{"formula": "FeAs2", "sg": "Pnnm", "case": "temperature: 300, grain: 50", "xc": "Boltzmann equation in PET-MAD, on a structure that the potential relaxed and DFT didn't", "share of the lattice thermal conductivity that is tunnelling between modes at 300 K by the Boltzmann equation in a learned potential [%]": 0.24, "share of the heat-carrying phonons' scattering that is by four-phonon collisions at 300 K by the Boltzmann equation in a learned potential [%]": 8.0, "free path beyond which half of the heat is carried at 300 K by the Boltzmann equation in a learned potential [nm]": 54.9, "lattice thermal conductivity along a at 300 K by the Boltzmann equation in a learned potential [W/(m K)]": 35.29, "lattice thermal conductivity along b at 300 K by the Boltzmann equation in a learned potential [W/(m K)]": 32.02, "lattice thermal conductivity along c at 300 K by the Boltzmann equation in a learned potential [W/(m K)]": 39.31}